DFT results

| Compound | Case | Functional | Remark | Bader charge on Zr in the ground state [e] |
|---|---|---|---|---|
| bare m-ZrO2(-111) surface | surface Zr atom (bonded to 6 O, and to O of the adsorbate; 1.4 Å below the adsorbate-free surface's top heavy atom; one of 3 alike) beside intact adsorbed dicobalt hexacarbonyl tert-butylacetylene, surface coverage 0.75 nm⁻² | r²SCAN on r²SCAN+rVV10 geometries | at best metastable, as a reacted form is lower | 2.65 |